{"formula": "SrHN", "sg": "Cmcm", "xc": "DD-RSH-CAM", "theoretical band gap [eV]": 3.34}
{"formula": "Cs2HgSnTe4", "sg": "I-42m", "xc": "DFT (LDA)", "theoretical band gap [eV]": 0.35}
{"formula": "CuAg2C3N3Se3", "sg": "Cm", "xc": "CAM-B3LYP", "theoretical band gap [eV]": 5.51}
{"formula": "MnPdNi2", "sg": "P4/mmm", "xc": "PBEsol+DMFT", "theoretical band gap [eV]": 0.00}